DFT results

Task: estimate the r²SCAN+rVV10 result for P63mc InN(11-20) on R3m MoS2(0001).
Answer: separation work 0.473 J/m2, closest atomic contact across the interface 2.87 angstrom and dipole potential step across the interface 0.278 eV

Q: What does r²SCAN+rVV10 give for P-3m1 PtSe2(0001) on P42/nmc ZrO2(101) (remark: this method failed a lab check: work of separation)?
A: The separation work is 0.571 J/m2.

Q: What does r²SCAN+rVV10 give for gold(111)/ScAlN2(100) [wurtzite (11-20)] (remark: this method failed a lab check: work of separation)?
A: The separation work is 1.58 J/m2.

Q: What does r²SCAN+rVV10 give for aluminum diboride (10-12)/silver gallium sulfide (101) (remark: this method failed a lab check: work of separation)?
A: The separation work is 1.50 J/m2.

Q: What does r²SCAN+rVV10 give for barium stannate (100)/cesium peroxide (011)?
A: The separation work is 0.574 J/m2, the closest atomic contact across the interface is 3.03 angstrom and the dipole potential step across the interface is 2.44 eV.

Task: estimate the r²SCAN+rVV10 result for tin(100)/tetragonal molybdenum dioxide (101).
Answer: separation work 1.14 J/m2 and closest atomic contact across the interface 2.86 angstrom

Q: What does r²SCAN+rVV10 give for Fm-3m Pt(111) on P-3m1 ZrTe2(0001), fit 2?
A: The separation work is 1.27 J/m2, the closest atomic contact across the interface is 2.59 angstrom and the Φ(film) − Φ(substrate) is 0.875 eV.

Task: estimate the r²SCAN+rVV10 result for strontium orthotitanate (001)/CZTS(001), fit 2.
Answer: separation work 1.23 J/m2, closest atomic contact across the interface 2.01 angstrom and dipole potential step across the interface -2.13 eV

Task: estimate the r²SCAN+rVV10 result for Fm-3m HfC(100) on P6/mmm ZrB2(0001), fit 3.
Answer: separation work 3.25 J/m2, closest atomic contact across the interface 2.42 angstrom and Φ(film) − Φ(substrate) -0.506 eV

Q: What does r²SCAN+rVV10 give for trichromium silicide (110)/copper(110)?
A: The separation work is 4.65 J/m2, the closest atomic contact across the interface is 2.38 angstrom and the Φ(film) − Φ(substrate) is -0.261 eV.

Task: estimate the r²SCAN+rVV10 result for titanium aluminide (110)/tetragonal hafnium oxide (001) (remark: this method failed a lab check: work of separation).
Answer: separation work 1.73 J/m2

Task: estimate the r²SCAN+rVV10 result for Pd3S(001)/chromium dioxide (100).
Answer: separation work 1.43 J/m2, closest atomic contact across the interface 2.02 angstrom and Φ(film) − Φ(substrate) -1.74 eV

Task: estimate the r²SCAN+rVV10 result for Pm-3m CsBr(110) on R-3m Tl2O(0001).
Answer: separation work 0.259 J/m2, closest atomic contact across the interface 3.84 angstrom and dipole potential step across the interface -0.558 eV

Q: What does r²SCAN+rVV10 give for titanium dioxide (110) (P4_2/mnm)/magnesium fluoride (110), fit 4?
A: The separation work is 0.679 J/m2, the closest atomic contact across the interface is 1.91 angstrom and the dipole potential step across the interface is -0.0331 eV.

Q: What does r²SCAN+rVV10 give for aluminum arsenide (110)/MgO2H2(0001)?
A: The separation work is 0.209 J/m2, the closest atomic contact across the interface is 2.72 angstrom and the dipole potential step across the interface is 0.181 eV.

Task: estimate the r²SCAN+rVV10 result for R-3 MgTiO3(10-14) on Pnnm OsP2(010), fit 2.
Answer: separation work 0.982 J/m2, closest atomic contact across the interface 1.63 angstrom and dipole potential step across the interface -0.889 eV

Q: What does r²SCAN+rVV10 give for hafnium pentatelluride (021)/copper(100), fit 2?
A: The separation work is 1.26 J/m2, the closest atomic contact across the interface is 2.51 angstrom and the Φ(film) − Φ(substrate) is 0.0299 eV.

Task: estimate the r²SCAN+rVV10 result for copper(110)/iridium trifluoride (10-14), fit 2 (remark: this method failed a lab check: work of separation).
Answer: separation work 2.43 J/m2

Task: estimate the r²SCAN+rVV10 result for Hf5Te4(110)/molybdenum phosphide (10-10), fit 3.
Answer: separation work 1.53 J/m2, closest atomic contact across the interface 2.57 angstrom and Φ(film) − Φ(substrate) -1.88 eV

Q: What does r²SCAN+rVV10 give for Pm-3m RbHgF3(110) on Pm-3m LaAlO3(110), fit 2?
A: The separation work is 1.88 J/m2, the closest atomic contact across the interface is 1.79 angstrom and the dipole potential step across the interface is -1.06 eV.

Q: What does r²SCAN+rVV10 give for strontium(10-10)/SrIn2P2(0001) (remark: this method failed a lab check: work of separation)?
A: The separation work is 2.06 J/m2.

Q: What does r²SCAN+rVV10 give for tantalum(110)/calcium pyrovanadate (001) (remark: this method failed a lab check: work of separation)?
A: The separation work is 2.33 J/m2.

Q: What does r²SCAN+rVV10 give for P63/mmc CrSb(10-11) on Immm K2PtS2(011) (remark: this method failed a lab check: work of separation)?
A: The separation work is 0.810 J/m2.

Task: estimate the r²SCAN+rVV10 result for SrMg(100)/Pd2B(010).
Answer: separation work 3.17 J/m2, closest atomic contact across the interface 2.42 angstrom and Φ(film) − Φ(substrate) -1.13 eV